First-principles data

* CaZn₃O₄ (calcium zinc oxide) (Cm): r²SCAN average self-force constant of Ca 212 N/m, average self-force constant of Zn 156 N/m, average self-force constant of O 181 N/m
* F₄Si (I-43m): r2SCAN+rVV10 average self-force constant of Si 899 N/m, average self-force constant of F 247 N/m
* δ-O₇Si₂Y₂ (Pnma): r²SCAN average self-force constant of Y 219 N/m, average self-force constant of Si 752 N/m, average self-force constant of O 302 N/m
* Mg-Sn compound Mg₃Sn (P6₃/mmc): r²SCAN average self-force constant of Mg 50 N/m, average self-force constant of Sn 55 N/m
* CdMn7O12 (Im-3): r2SCAN+U average self-force constant of Cd 52 N/m, average self-force constant of Mn 306 N/m, average self-force constant of O 163 N/m
* ordered Mg₀.₅Zn₀.₅O (P3m1): r²SCAN average self-force constant of Mg 218 N/m, average self-force constant of Zn 176 N/m, average self-force constant of O 208 N/m
* ordered MgSe₀.₅S₀.₅ (I-42d): r²SCAN average self-force constant of Mg 105 N/m, average self-force constant of Se 115 N/m, average self-force constant of S 123 N/m
* Y2Be2FeSi2O10 (P21/c): r2SCAN+U average self-force constant of Y 207 N/m, average self-force constant of Be 278 N/m, average self-force constant of Fe 175 N/m, average self-force constant of Si 740 N/m, average self-force constant of O 299 N/m
* Hf(SeO3)2 (P21/c): r²SCAN average self-force constant of Hf 366 N/m, average self-force constant of Se 562 N/m, average self-force constant of O 244 N/m
* BrNTh (P4/nmm): r2SCAN+rVV10 average self-force constant of Th 266 N/m, average self-force constant of N 200 N/m, average self-force constant of Br 58 N/m
* FFeO₄Se (P-1): r2SCAN+U average self-force constant of Fe 264 N/m, average self-force constant of Se 917 N/m, average self-force constant of O 271 N/m, average self-force constant of F 124 N/m
* BeLi₂S₄Si (I-4): r²SCAN average self-force constant of Li 48 N/m, average self-force constant of Be 128 N/m, average self-force constant of Si 316 N/m, average self-force constant of S 164 N/m
* Cl₄Cs₂O₂U (C2/m): r2SCAN+rVV10 average self-force constant of Cs 29 N/m, average self-force constant of U 710 N/m, average self-force constant of O 249 N/m, average self-force constant of Cl 58 N/m
* vacancy-ordered double perovskite Cl₆Cs₂Ti: r2SCAN+rVV10 average self-force constant of Cs 31 N/m, average self-force constant of Ti 205 N/m, average self-force constant of Cl 73 N/m
* Ba₂C₂F₃O₆Y (Pbcn): r²SCAN average self-force constant of Ba 107 N/m, average self-force constant of Y 237 N/m, average self-force constant of C 901 N/m, average self-force constant of O 391 N/m, average self-force constant of F 74 N/m
* Ga₂Se₄Te (I4/m): r2SCAN+rVV10 average self-force constant of Ga 154 N/m, average self-force constant of Te 79 N/m, average self-force constant of Se 121 N/m
* Ba2SrIn2As4 (C2/m): r2SCAN+rVV10 average self-force constant of Ba 51 N/m, average self-force constant of Sr 77 N/m, average self-force constant of In 111 N/m, average self-force constant of As 89 N/m
* ordered AgInTe₀.₅S₁.₅ (C2): r2SCAN+rVV10 average self-force constant of Ag 46 N/m, average self-force constant of In 145 N/m, average self-force constant of Te 121 N/m, average self-force constant of S 125 N/m
* Li₂BeCl₄ (lithium beryllium chloride) (Pnma): r²SCAN average self-force constant of Li 24 N/m, average self-force constant of Be 142 N/m, average self-force constant of Cl 80 N/m
* half-Heusler GePtTi: r²SCAN average self-force constant of Ti 194 N/m, average self-force constant of Pt 217 N/m, average self-force constant of Ge 158 N/m
* GeO₆TeZn (P312): r²SCAN average self-force constant of Zn 86 N/m, average self-force constant of Ge 444 N/m, average self-force constant of Te 780 N/m, average self-force constant of O 262 N/m
* Sc₃Co₂Si₃ (scandium cobalt silicide) (Cmcm): r²SCAN average self-force constant of Sc 127 N/m, average self-force constant of Co 153 N/m, average self-force constant of Si 175 N/m
* In₂Te₃ (indium telluride) (I4₁md): r2SCAN+rVV10 average self-force constant of In 117 N/m, average self-force constant of Te 93 N/m
* B₅CaF₃O₇ (Cmc2₁): r²SCAN average self-force constant of Ca 107 N/m, average self-force constant of B 610 N/m, average self-force constant of O 473 N/m, average self-force constant of F 204 N/m
* B₆CdHfO₁₈Sr₆ (R-3): r²SCAN average self-force constant of Sr 112 N/m, average self-force constant of Cd 127 N/m, average self-force constant of Hf 438 N/m, average self-force constant of B 613 N/m, average self-force constant of O 301 N/m
* orthorhombic CaMoO₃: r2SCAN+U average self-force constant of Ca 115 N/m, average self-force constant of Mo 433 N/m, average self-force constant of O 191 N/m
* Ba₂MgGa₂P₄ (barium magnesium gallium phosphide) (C2/m): r²SCAN average self-force constant of Ba 60 N/m, average self-force constant of Mg 57 N/m, average self-force constant of Ga 132 N/m, average self-force constant of P 112 N/m
* LaZn₃As₃ (lanthanum zinc arsenide) (Pnma): r²SCAN average self-force constant of La 81 N/m, average self-force constant of Zn 80 N/m, average self-force constant of As 122 N/m
* Pb3TiO5 (P21): r²SCAN average self-force constant of Pb 133 N/m, average self-force constant of Ti 536 N/m, average self-force constant of O 160 N/m
* YCrS₃ (yttrium chromium sulfide) (Pnma): r²SCAN average self-force constant of Y 125 N/m, average self-force constant of Cr 161 N/m, average self-force constant of S 128 N/m
* CaBi₂O₄ (calcium bismuth oxide) (C2/m): r²SCAN average self-force constant of Ca 133 N/m, average self-force constant of Bi 222 N/m, average self-force constant of O 135 N/m
* SrAg₂TiS₄ (strontium silver titanium sulfide) (I222): r²SCAN average self-force constant of Ag 56 N/m, average self-force constant of Sr 40 N/m, average self-force constant of Ti 263 N/m, average self-force constant of S 113 N/m